When Pd4InSi [Pnma] is calculated with DFT-r2SCAN, the G-modulus is 37 GPa and the Young modulus is 103 GPa.
When Tc3Co [P63/mmc] is calculated with DFT-PBEsol, the heat of formation is -0.08 eV/atom.
We ran DFT-r2SCAN on RhSbAs [P21/c] and found that its bulk modulus is 131 GPa.
When the (10-10) surface of Zr2PbC [P63/mmc] is calculated with DFT-PBEsol, the workfunction is 3.72 eV.
We ran DFT-r2SCAN on Cu8Ag [I4/mmm] and found that its heat of formation is 0.05 eV/atom.
We ran DFT-r2SCAN on ThRu2Si2 [I4/mmm] and found that its heat of formation is -0.99 eV/atom.
When CuCd2GaTe4 [I-4] is calculated with DFT-HSE06, the calculated minimum vertical gap between the valence and conduction bands is 1.26 eV.
When Na2ZnS2 [Ibam] is calculated with DFT-r2SCAN, the magnetization M is 0.00 μ_B/atom.
We ran r2SCAN+U on Li4Fe3Cr3Sb2O16 [Cm] and found that its heat of formation is -2.05 eV/atom.
We ran r2SCAN+rVV10 on the (102) surface of CdIn2GeN4 [I-42m] and found that its specific surface energy is 1.83 J/m^2.
When Ti10Ga3Sb3 [P-62m] is calculated with r2SCAN+DMFT at 600 K with a fixed double counting, paramagnetic, the energy gap from paramagnetic DMFT is 0.0 eV, the m*/m_DFT from DMFT is 1.25, the DMFT-calculated electronic heat capacity coefficient per f.u. is 33.9 mJ/(mol K²), the instantaneous local moment from dynamical mean-field theory is 1.636 μB and the long-time μ_loc (DMFT) is 0.17 μB.
When BaCaMgP2 [Cmc21] is calculated with r2SCAN+rVV10, the heat of formation is -1.28 eV/atom.
We ran G0W0@HSE06 on KTaOCl4 [C2] and found that its lowest direct HSE06+G0W0 bandgap is 5.93 eV and its minimum direct gap minus fundamental gap (G0W0 on HSE06) is 0.04 eV.
When ScZr3N4 [Pm-3m] is calculated with the RPA on the bulk modulus (on r2SCAN's orbitals), the bulk modulus in the random-phase approximation is 253 GPa.
We ran r2SCAN+rVV10 on a (0001) slab of NdRuCl [P-3m1] and found that its specific surface energy is 0.11 J/m^2.
We ran r2SCAN+rVV10 on AgIn3As2Se2 [P-4m2] and found that its ρ is 5.66 g/cm^3, its energy above the lowest-energy combination of other phases is 11 meV per atom and its cohesive energy (E_coh) is 3.25 eV/atom.